First-principles data

We ran DFT (r2SCAN) on an O atom (of a hydroxyl; neighbours In at 2.22 Å (which has 5 O), In at 2.26 Å (5 O), In at 2.27 Å (6 O); H at 1.002 Å; 1.0 Å from the defect) at interstitial H (charge +1; as a hydroxyl; nearest metals In at 2.5 Å, In at 2.6 Å, In at 2.7 Å, In at 2.8 Å and Zn at 2.9 Å) in amorphous oxide of In and Zn in the atomic ratio 5:1 (remark: not checked against measurements; a learned potential made the glass; without the cell's charged background, about 0.2 eV higher per unit of positive charge; with the core hole its sign may differ) and found that its initial-state O 1s binding-energy shift (relative to its element's mean in the defect-free film) is 0.72 eV and its initial-state O 1s binding-energy shift (relative to the same atom without the defect) is 0.73 eV.

We ran DFT (r2SCAN) on an O atom (bonded to 1 In, 1 Ga and 2 Zn; 3.57 Å from the defect) at interstitial H (charge +1; as a hydroxyl; nearest metals Ga at 2.4 Å, Zn at 2.5 Å, In at 2.9 Å, Zn at 3.0 Å and Ga at 3.3 Å) in amorphous InGaZnO4 (cooled at 3 K/ps) (remark: not checked against measurements; a learned potential made the glass; without the cell's charged background, about 0.2 eV higher per unit of positive charge; with the core hole its sign may differ) and found that its initial-state O 1s binding-energy shift (relative to its element's mean in the defect-free film) is -0.01 eV and its initial-state O 1s binding-energy shift (relative to the same atom without the defect) is 0.11 eV.